{"formula": "MoO2Cl2 adsorbed on bare 4H-SiC(11-20)", "case": "coverage 0.93 per nm², intact", "xc": "r2SCAN+rVV10", "remark": "partly dissociated, with a bond stretched by over 18%", "adsorption-induced deformation energy of the surface [eV]": 1.71, "distortion energy of the adsorbate, E_dist,ads [eV]": 4.21, "E_int between the deformed adsorbate and surface [eV]": -11.05, "non-local dispersion part of the adsorption energy [eV]": -0.52, "ZPE change on adsorption [eV]": 0.05, "harmonic wavenumber of the highest-frequency adsorbate mode [cm^-1]": 831}
{"formula": "N₂H₄* on rutile SnO₂(110) fluorinated with 4.7 on-top and 4.7 bridging F per nm²", "case": "coverage 0.78 per nm², intact", "xc": "r2SCAN+rVV10", "adsorption-induced deformation energy of the surface [eV]": 1.22, "distortion energy of the adsorbate, E_dist,ads [eV]": 0.21, "E_int between the deformed adsorbate and surface [eV]": -2.99, "non-local dispersion part of the adsorption energy [eV]": -0.25, "ZPE change on adsorption [eV]": 0.13, "harmonic wavenumber of the highest-frequency adsorbate mode [cm^-1]": 3544}
{"formula": "WCl₅ on clean Ta-terminated θ-TaN(0001)", "case": "coverage 1.12 per nm², intact", "xc": "r2SCAN+rVV10", "remark": "partly dissociated, with a bond stretched by over 18%; the surface is metastable, as it has a lower form; at best metastable, as a reacted form is lower in r2SCAN+rVV10", "adsorption-induced deformation energy of the surface [eV]": 0.30, "distortion energy of the adsorbate, E_dist,ads [eV]": 2.80, "E_int between the deformed adsorbate and surface [eV]": -9.90, "non-local dispersion part of the adsorption energy [eV]": -0.91, "ZPE change on adsorption [eV]": 0.02, "harmonic wavenumber of the highest-frequency adsorbate mode [cm^-1]": 325}
{"formula": "SiH3(NMe2) adsorbed on bare diamond(100), with symmetric dimers (2×1)", "case": "coverage 0.99 per nm², intact", "xc": "r2SCAN+rVV10", "remark": "a lower magnetic state wasn't used; at best metastable, as a reacted form is lower in r2SCAN+rVV10", "adsorption-induced deformation energy of the surface [eV]": 0.01, "distortion energy of the adsorbate, E_dist,ads [eV]": 0.04, "E_int between the deformed adsorbate and surface [eV]": -0.61, "non-local dispersion part of the adsorption energy [eV]": -0.40}
{"formula": "CoCp2 adsorbed on fluorinated β-Ga2O3(010), with 2.9 terminal F and 8.7 bridging F per nm²", "case": "coverage 0.73 per nm², intact", "xc": "r2SCAN+rVV10", "remark": "the surface is metastable, as it has a lower form; a bond of the surface opens", "adsorption-induced deformation energy of the surface [eV]": 1.69, "distortion energy of the adsorbate, E_dist,ads [eV]": 0.46, "E_int between the deformed adsorbate and surface [eV]": -4.14, "non-local dispersion part of the adsorption energy [eV]": -0.48}
{"formula": "HCOOH adsorbed on bare GaN(10-10)", "case": "coverage 1.01 per nm², intact", "xc": "r2SCAN+rVV10", "remark": "at best metastable, as a reacted form is lower in r2SCAN+rVV10", "adsorption-induced deformation energy of the surface [eV]": 0.57, "distortion energy of the adsorbate, E_dist,ads [eV]": 2.39, "E_int between the deformed adsorbate and surface [eV]": -4.75, "non-local dispersion part of the adsorption energy [eV]": -0.25, "ZPE change on adsorption [eV]": 0.08, "harmonic wavenumber of the highest-frequency adsorbate mode [cm^-1]": 3539}
{"formula": "O₃/Ge(110):H, with each top-layer Ge bonded to a single H", "case": "coverage 0.74 per nm², intact", "xc": "r2SCAN+rVV10", "remark": "the gap nearly closes, so it's sensitive to the cell and method; at best metastable, as a reacted form is lower in r2SCAN+rVV10", "adsorption-induced deformation energy of the surface [eV]": 0.03, "distortion energy of the adsorbate, E_dist,ads [eV]": 0.04, "E_int between the deformed adsorbate and surface [eV]": -0.46, "non-local dispersion part of the adsorption energy [eV]": -0.12, "ZPE change on adsorption [eV]": 0.02, "harmonic wavenumber of the highest-frequency adsorbate mode [cm^-1]": 1112}
{"formula": "OH on bare tetragonal rutile GeO₂(110)", "case": "coverage 0.93 per nm², intact", "xc": "r2SCAN+rVV10", "remark": "a self-trapped state could be lower; the gap nearly closes, so it's sensitive to the cell and method", "adsorption-induced deformation energy of the surface [eV]": 1.32, "distortion energy of the adsorbate, E_dist,ads [eV]": 0.00, "E_int between the deformed adsorbate and surface [eV]": -2.71, "non-local dispersion part of the adsorption energy [eV]": -0.14, "ZPE change on adsorption [eV]": 0.14, "harmonic wavenumber of the highest-frequency adsorbate mode [cm^-1]": 3641}